r2SCAN+rVV10 gives C22H24O16Sm2 [P-1] an electron mass (at 2° from a) of 4.2 m_e and an electron mass (at 4° from [111]) of 36 m_e.
r2SCAN meta-GGA gives CaZn2Al2 [I4/mmm] an interband ε2 (0.5 eV) of 25, an interband ε2 (0.75 eV) of 23, an interband ε2 (1 eV) of 12, an interband ε2 (1.25 eV) of 10, an interband ε2 (1.5 eV) of 9.8 and an interband ε2 (2 eV) of 23.
r2SCAN+rVV10 gives Ba5La3Se8 [R-3m] an interband ε2 (0.5 eV) of 3.5, an interband ε2 (0.75 eV) of 1.2, an interband ε2 (1 eV) of 0.51, an interband ε2 (1.25 eV) of 0.60, an interband ε2 (1.5 eV) of 1.4 and an interband ε2 (2 eV) of 0.88.
r2SCAN meta-GGA gives Sc2MnRh5B2 [P4/mbm] an electrons per atom (filled shells, B 2p) of 2.5 and a band centre from the Fermi level (filled shells, B 2p) of -4.42 eV.
r2SCAN meta-GGA predicts that Hf4GaP [P4/mcc] has a states at the Fermi level of 0.36 per eV per atom.
r2SCAN meta-GGA gives Sc2NiCu [Fm-3m] an interband ε2 (0.5 eV) of 49, an interband ε2 (0.75 eV) of 18, an interband ε2 (1 eV) of 10, an interband ε2 (1.25 eV) of 5.3, an interband ε2 (1.5 eV) of 4.5 and an interband ε2 (2 eV) of 7.2.
r2SCAN+rVV10 gives AuSbSe [C2/c] a formation energy of -0.2 eV per atom.
r2SCAN+rVV10 predicts that AcAgMgTe3 [P21/m] has a field gradient Vzz (Ac) of -13.3 ×10²¹ V/m² and a field gradient's asymmetry (Ac) of 0.58.
r2SCAN meta-GGA gives ScRh5Ga4 [P4/mmm] a volume of 14 Å³ per atom.
r2SCAN+rVV10 gives Sr3Pd2Bi4 [C2/m] a volume of 31 Å³ per atom.
r2SCAN meta-GGA predicts that Ti2O [Pnnm] has a reflectance (450 nm) of 50 %, a reflectance (550 nm) of 53 %, a reflectance (633 nm) of 51 % and a reflectance (650 nm) of 51 %.
r2SCAN meta-GGA predicts that Ba2Zn2As2O [C2/m] has an elastic constant (C46) of 5.3 GPa.
r2SCAN+U gives MnGaRhO6 [P42nm] a mean Bader charge (Mn) of 2.06 e, a mean Bader charge (Ga) of 2.05 e, a mean Bader charge (Rh) of 1.87 e and a mean Bader charge (O) of -1.00 e.
r2SCAN meta-GGA gives ordered Mg2IrGe0.5Si0.5 [P-6m2] an elastic constant (C11) of 257 GPa, an elastic constant (C12) of 122 GPa, an elastic constant (C13) of 47.2 GPa, an elastic constant (C33) of 150 GPa and an elastic constant (C44) of 70.6 GPa.
r2SCAN meta-GGA predicts that La6RhPd3 [P21/c] has a formation energy of -0.6 eV per atom.
r2SCAN+rVV10 gives NaSrInI4 [Imma] a field gradient Vzz (Na) of 0.53 ×10²¹ V/m², a field gradient's asymmetry (Na) of 0.95, a quadrupole coupling size (Na) of 1.34 MHz, a highest NQR line (Na) of 0.763 MHz, a field gradient Vzz (Sr) of 4.09 ×10²¹ V/m² and a field gradient's asymmetry (Sr) of 0.55.
r2SCAN meta-GGA gives L21 Co2FeGe an elastic constant (C11) of 301 GPa, an elastic constant (C12) of 167 GPa and an elastic constant (C44) of 136 GPa.
r2SCAN meta-GGA predicts that BaLaAgO3 [P21/m] has a volume of 20 Å³ per atom.
r2SCAN meta-GGA gives Y3NiPd2 [P21/m] a permittivity at 633 nm (ε1) of -3.2 and a permittivity at 633 nm (ε2) of 16.
r2SCAN meta-GGA predicts that Ni2Rh7Ir2 [P-1] has a shear modulus of 148 GPa, a Young's modulus of 376 GPa, a Poisson ratio of 0.27, a density of 13.8 g/cm³, a hydrostatic bulk modulus of 276 GPa and a universal anisotropy index of 0.37.
r2SCAN+U predicts that RbLi2PuCl6 [R-3] has a computed least direct gap of 2.04 eV and a computed band gap with spin-orbit coupling of 1.90 eV.
r2SCAN+U+rVV10 predicts that LiVH4P4O14 [P-1] has a computed least direct gap of 1.96 eV.
r2SCAN+U predicts that AgMn3O8 [C2/m] has a mean Bader basin volume (Ag) of 15.7 Å³, a mean Bader basin volume (Mn) of 7.5 Å³ and a mean Bader basin volume (O) of 14.0 Å³.
r2SCAN+rVV10 predicts that PuBr2F [P63/mmc] has a magnetisation of 0.57 T.